First-principles data

Q: What does hybrid DFT (HSE06) give for a vacancy of O in wurtzite ZnO (P63mc) (charge +1, spin 1/2, about C3v symmetry, nucleus: Zn with 3 O at 1.93 to 1.94 Å, with the most spin, mean of 3 alike) (remark: this charge is never the stable one; the isotropic part lacks core polarization)?
A: The isotropic hyperfine coupling constant of ⁶⁷Zn is 68.6 MHz and the Zn-67 anisotropic HFCC A_dip (A∥ = A_iso + 2A_dip) is 5.62 MHz.